When hole-type charge carriers in BaLaCuTe2Se (Cmcm) is calculated with r²SCAN + SOC (remark: The undoped crystal's own electrons and holes change the coefficient by 10 μV/K or more up to 10¹⁸ per cm³ at 900 K, and the second set's often at heavier doping and lower temperature too. Those values hang on the gap, and on giving electrons and holes the same relaxation time. r2SCAN usually makes a gap too narrow. HSE06 gives these bands a gap of 1.22 eV), the absolute Seebeck coefficient S(T = 300 K) at doping level N = 1e+18 cm⁻³ is 461 μV K⁻¹, the absolute Seebeck coefficient S(T = 300 K) at doping level N = 1e+19 cm⁻³ is 272 μV K⁻¹, the absolute Seebeck coefficient S(T = 300 K) at doping level N = 1e+20 cm⁻³ is 127 μV K⁻¹ and the absolute Seebeck coefficient S(T = 300 K) at doping level N = 1e+21 cm⁻³ is 37 μV K⁻¹. When GaAlN2 (I-42d) (at 600 K) is calculated with r2SCAN meta-GGA, the phonon frequency below which 50% of the heat is carried is 103 1/cm and the phonon frequency below which 90% of the heat is carried is 212 1/cm. We ran HSE06 + SOC on BiScS3 (P2_1/m) and found that its Seebeck coefficient S of the undoped material at 900 K is 41 μV K⁻¹. We ran r2SCAN meta-GGA on stannite-type Cu2CoSiS4 and found that its single-axis rms displacement u_rms (Cu, 0 K) is 0.051 angstrom, its single-axis rms displacement u_rms (Co, 0 K) is 0.046 angstrom, its single-axis rms displacement u_rms (Si, 0 K) is 0.047 angstrom and its single-axis rms displacement u_rms (S, 0 K) is 0.048 angstrom. We ran r2SCAN meta-GGA on Zn2NF (I-42d) (remark: signs depend on the cell's orientation) and found that its electronic part of the linear electro-optic coefficient r41 is 0.51 pm/V and its electronic part of the linear electro-optic coefficient r63 is 0.51 pm/V. We ran r2SCAN meta-GGA on AgScMo2O8 (P-3m1) (remark: has imaginary modes; without LO-TO splitting) and found that its ω_max(Γ) is 976 1/cm. When cesium selenocyanate (Pnma) is calculated with r²SCAN+rVV10, the cesium phonon band centre is 57 1/cm, the carbon phonon band centre is 718 1/cm, the nitrogen phonon band centre is 514 1/cm and the selenium phonon band centre is 107 1/cm. We ran r2SCAN meta-GGA on Mg6ZrS8 (Fm-3m) (evaluated at temperature T = 600 K) and found that its cubic anharmonicity of the forces at classical thermal amplitudes as a percentage of the harmonic term is 26, its percentage share of four-phonon interactions in the scattering of heat-conducting phonons is 15 and its percentage of lattice thermal conductivity from wave-like tunnelling is 31. We ran r²SCAN+rVV10 on HgZnSeS (R3m) (remark: without LO-TO splitting) and found that its ω_max(Γ) is 301 1/cm. We ran r2SCAN meta-GGA on Zr4Pd2N (Fd-3m) and found that its electron–phonon mass-enhancement parameter λ is 0.55, its partial λ of the lowest three phonon branches relative to λ_tot is 19 %, its critical temperature for superconductivity is 1.2 K, its superconducting critical temperature Tc (anisotropic calculation) is 1.2 K, its critical temperature Tc estimated with McMillan's equation is 1.4 K and its critical temperature Tc estimated with the Allen–Dynes equation is 1.4 K. We ran r2SCAN meta-GGA on RuSbS (P2_1/c) and found that its frequency ω of the strongest infrared-active mode is 308 1/cm, its intensity of the strongest infrared line is 288 km/mol, its sum of IR intensities is 1593 km/mol and its highest LO frequency of the IR-active modes is 411 1/cm. When Hg3S2F2 (I2_13) is calculated with r2SCAN meta-GGA (remark: signs depend on the cell's orientation), the piezoelectric constant e14 is -0.53 C/m2. We ran r²SCAN+U on Cu2ScCrO4 (P-3m1) (evaluated at temperature T = 600 K) and found that its lattice heat conductivity is 14 W/m·K, its κL (isotopically pure) is 14 W/m·K, its lattice thermal conductivity at a grain size of 100 nm is 9.2 W/m·K, its lattice component of thermal diffusivity is 4.3 mm²/s, its heat capacity at constant volume (Cv) is 3.24 MJ/(m³ K) and its anharmonic phonon line width in % of frequency (heat-capacity-weighted average) is 2.8. We ran r2SCAN meta-GGA on CdBeS2 (Pna21) and found that its spontaneous electric polarisation (Ps) is 64.5 μC/cm2, its upper-bound estimate of the polarization reversal barrier Eb is 194 meV atom⁻¹, its potential-well depth of the polar phase (upper limit) is 194 meV atom⁻¹, its upper bound on the ideal switching field is 37.5 MV/cm and its nonpolar reference energy per atom above the polar state is 194 meV atom⁻¹. When Ca2N2Se (P-1) is calculated with r²SCAN and HSE06, the static dielectric constant is 12. When hexagonal strontium nickelate (P6_3/mmc) is calculated with r²SCAN+U + SOC, the undoped a-axis Seebeck coefficient at 900 K is 151 μV K⁻¹ and the Sc (undoped, 900 K) is -464 μV K⁻¹.